Computed values

Tm2AlSi2 (Immm) was studied in DFT-r2SCAN, where its mean formation energy of a set of vacancies equals 2.07 eV.
B2 NiGa (Pm-3m) was studied in DFT-r2SCAN, where its mean formation energy of a set of vacancies equals 0.06 eV.
Pd2AuBi (Pmma) was studied in r2SCAN+rVV10, where its mean formation energy of a set of vacancies equals 0.41 eV.
ErZr2Fe9 (R-3m) was studied in DFT-r2SCAN, where its mean formation energy of a set of vacancies equals 2.34 eV.
Within DFT-r2SCAN, Sc5Ga6 (Cmmm) is found to have a mean formation energy of a set of vacancies of 1.68 eV.
Within DFT-r2SCAN, FeGaSn (I4mm) is found to have a mean formation energy of a set of vacancies of 0.11 eV.
Zr5Ge4 (Pnma) was studied in DFT-r2SCAN, where its mean formation energy of a set of vacancies equals 2.09 eV.
Sc2ZnAl3Ge4 (Pm) was studied in DFT-r2SCAN, where its mean formation energy of a set of vacancies equals 0.49 eV.
Within DFT-r2SCAN, SrIr2Ge2 (I4/mmm) is found to have a mean formation energy of a set of vacancies of 1.65 eV.
Mn4FeGe (Cm) was studied in DFT-r2SCAN, where its mean formation energy of a set of vacancies equals 1.01 eV.
Cs4KBi4 (C2/m) was studied in r2SCAN+rVV10, where its mean formation energy of a set of vacancies equals 0.91 eV.
Within DFT-PBEsol, Th2ZnGa3 (Fmmm) is found to have a mean formation energy of a set of vacancies of 2.34 eV.
Within DFT-r2SCAN, Co4Ni3 (R-3m) is found to have a mean formation energy of a set of vacancies of 1.73 eV.
B2 ZrCo (Pm-3m) was studied in DFT-r2SCAN, where its mean formation energy of a set of vacancies equals 1.99 eV.
Within DFT-r2SCAN, Ba2NiSi3 (P-62m) is found to have a mean formation energy of a set of vacancies of 1.08 eV.
Within DFT-r2SCAN, CoNi7Si8 (Pm) is found to have a mean formation energy of a set of vacancies of 1.49 eV.
Within DFT-r2SCAN, ZrVTc2 (Fm-3m) is found to have a mean formation energy of a set of vacancies of 1.82 eV.
Within DFT-r2SCAN, Ti2CuSi4 (Cmcm) is found to have a mean formation energy of a set of vacancies of 1.41 eV.
Within DFT-r2SCAN, ZrAgIn2 (P4/mmm) is found to have a mean formation energy of a set of vacancies of 1.39 eV.
FeCo2Al8 (Immm) was studied in DFT-r2SCAN, where its mean formation energy of a set of vacancies equals 0.21 eV.
Ti5VRh6 (Immm) was studied in DFT-r2SCAN, where its mean formation energy of a set of vacancies equals 1.72 eV.
Within DFT-r2SCAN, NdMgGa (P-62m) is found to have a mean formation energy of a set of vacancies of 1.87 eV.
CaNiSi (P4/nmm) was studied in DFT-r2SCAN, where its mean formation energy of a set of vacancies equals 1.41 eV.
Within DFT-r2SCAN, LaFeNi8Ge4 (Fmm2) is found to have a mean formation energy of a set of vacancies of 0.70 eV.